DFT results

LiCuS₂ [Pnnm], biaxially strained by -1.5% in the (010) plane by PET-OMAD-S+D3(BJ) (machine-learned potential) -> elastic strain energy 2.561 meV atom⁻¹, mean in-plane stress (negative in compression) -1.857 GPa
ordered HgS₀.₅Te₀.₅ [P3m1], biaxially strained by +2% in the (0001) plane by AM05 -> elastic strain energy 5.599 meV atom⁻¹, mean in-plane stress (negative in compression) 1.394 GPa
ZnGaAlO₄ [R3m], [112̄0]–[11̄00] shear strain: +1.12% by LDA -> elastic strain energy 0.189 meV atom⁻¹, shear stress component 0.533 GPa
Fe₂Co₃Ga [P4/mmm], biaxially strained by +3% in the (100) plane by GGA-PBEsol (remark: doubtful) -> elastic strain energy 14.58 meV atom⁻¹
Fe₃CoNi₂ [C2/m], biaxially strained by +1% in the (001) plane by SevenNet-0 (machine-learned potential) -> elastic strain energy 1.223 meV atom⁻¹, mean in-plane stress (negative in compression) 1.706 GPa
ordered Cd₀.₅Hg₀.₅S₀.₇₅Se₀.₂₅ [P3m1], biaxially strained by +2% in the (101̄0) plane by GGA-PBE -> elastic strain energy 4.595 meV atom⁻¹, mean in-plane stress (negative in compression) 1.374 GPa
PdPt5Ge3 [Amm2], +1.8% shear strain between [100] and [001] by PET-OMAD-S (machine-learned potential) -> elastic strain energy 1.002 meV atom⁻¹, shear stress component 1.183 GPa
ordered Mg₀.₂Zn₀.₈O [I4̄m2], uniaxial strain ε = -1.5% along [001] by SevenNet-0 (machine-learned potential) -> elastic strain energy 0.415 meV atom⁻¹, uniaxial stress (tension positive) -0.695 GPa